[RPBE] TiN (titanium mononitride) [Fm-3m, No. 225], ordered substitutional alloy with Zr occupying 1/8 of the Ti sites, neutral Ti7ZrN8 cell of symmetry Fm-3m: lattice constant a_avg expressed for the parent unit cell = 4.324 Å
[RPBE] InP (indium(III) phosphide) [F-43m, No. 216], ordered substitutional alloy with Mn occupying 1/8 of the In sites, cell formula In₇MnP₈, SG F-43m, charge 0: lattice constant a_avg expressed for the parent unit cell = 5.956 Å
[DFT (r2SCAN)] W (tungsten) [Im-3m, No. 229], ordered substitutional alloy with Cu occupying 1/16 of the W sites, charge-neutral W₁₅Cu cell with Pm-3m symmetry: lattice constant a_avg expressed for the parent unit cell = 3.155 Å
[RPBE] Ru (ruthenium metal) [P6₃/mmc, No. 194], ordered substitutional alloy with Al occupying 1/16 of the Ru sites, cell formula Ru₁₅Al, SG P-6m2, charge 0: lattice constant a_avg expressed for the parent unit cell = 2.736 Å, average lattice parameter c referred to the host unit cell = 4.322 Å
[RPBE] Mo (molybdenum) [Im-3m, No. 229], ordered substitutional alloy with Mg occupying 1/16 of the Mo sites, charge-neutral Mo₁₅Mg cell with Pm-3m symmetry: lattice constant a_avg expressed for the parent unit cell = 3.180 Å
[DFT (r2SCAN)] AlN (aluminum nitride) [P6₃mc, No. 186], ordered substitutional alloy with O occupying 1/8 of the N sites, wurtzite structure, neutral Al8N7O cell of symmetry P1 (remark: a metastable form, as the cell has a lower one with no load): lattice constant a_avg expressed for the parent unit cell = 3.104 Å, average lattice parameter c referred to the host unit cell = 5.051 Å, average lattice angle α of the host cell = 89.12 degrees, mean host-cell angle β = 90.89 degrees, mean cell angle γ of the host's cell = 120.22 degrees, local magnetic moment on O = 0.10 Bohr magnetons
[DFT-PBEsol] Cu (copper) [Fm-3m, No. 225], ordered substitutional alloy with Ti occupying 1/16 of the Cu sites, neutral Cu₁₅Ti cell, space group Im-3m: lattice constant a_avg expressed for the parent unit cell = 3.596 Å